Simulation summary

3C-SiC (F-43m), C on Si's site next to interstitial H, 3C polytype, charge 0, spin 1/2, about C3v symmetry, nucleus: C with 1 C at 1.57 Å and 3 Si at 1.90 to 1.95 Å, 1.57 Å from the atom with the most spin, mean of 3 alike; r²SCAN on HSE06 geometries; net spin within the atom's Voronoi cell 0.010 electrons
monoclinic HfO2 (P21/c), Y on Hf's site next to Y on Hf's site, charge -1, spin 1/2, about C1 symmetry, nucleus: Y with 7 O at 2.17 to 2.34 Å, part of the defect, 2.33 Å from the atom with the most spin; HSE (remark: a lower, rearranged state exists); net spin within the atom's Voronoi cell -0.005 electrons; atomic s spin population ρs (PAW sphere) -0.001 electrons; PAW-sphere p spin population of the atom -0.004 electrons; atomic d spin population ρd (PAW sphere) -0.007 electrons